DFT results

* TiNb2AlC2 (P63/mmc): PET-OMAD-S (machine-learned potential) C44 135.8 GPa, Poisson's ratio (Voigt–Reuss–Hill average) 0.227, vL (polycrystal) 7.337 km s⁻¹, polycrystalline shear wave velocity 4.360 km s⁻¹, Debye temperature (elastic) 613.3 K
* RbNiF6 (R-3m): SevenNet-l3i5 (machine-learned potential) C44 5.46 GPa, Poisson's ratio (Voigt–Reuss–Hill average) 0.348, vL (polycrystal) 3.669 km s⁻¹, polycrystalline shear wave velocity 1.773 km s⁻¹, Debye temperature (elastic) 236.7 K
* MgY2Ag (P4/mmm): PET-OMat-S (machine-learned potential) C44 32.39 GPa, Poisson's ratio (Voigt–Reuss–Hill average) 0.286, vL (polycrystal) 4.046 km s⁻¹, polycrystalline shear wave velocity 2.214 km s⁻¹, Debye temperature (elastic) 249.4 K
* Sr2ZnH6 (P-3m1): SevenNet-0 (machine-learned potential) C44 20.62 GPa, Poisson's ratio (Voigt–Reuss–Hill average) 0.244, vL (polycrystal) 4.193 km s⁻¹, polycrystalline shear wave velocity 2.438 km s⁻¹, Debye temperature (elastic) 355.0 K
* MgZnInAl2 (I4mm): PET-OMAD-S (machine-learned potential) C44 27.18 GPa, Poisson's ratio (Voigt–Reuss–Hill average) 0.294, vL (polycrystal) 4.679 km s⁻¹, polycrystalline shear wave velocity 2.526 km s⁻¹, Debye temperature (elastic) 309.8 K
* RuO4 (I-42m): PET-OMat-S+D3(BJ) (machine-learned potential) C44 9.87 GPa, Poisson's ratio (Voigt–Reuss–Hill average) 0.203
* In4Ga2Se5S (P3m1): PET-MAD-S 1.6+D3(BJ) (machine-learned potential) C44 9.94 GPa, Poisson's ratio (Voigt–Reuss–Hill average) 0.266
* CsKGe2Sb2 (P3m1): PET-OMat-S (machine-learned potential) C44 13.16 GPa, Poisson's ratio (Voigt–Reuss–Hill average) 0.248, vL (polycrystal) 3.084 km s⁻¹, polycrystalline shear wave velocity 1.785 km s⁻¹, Debye temperature (elastic) 179.6 K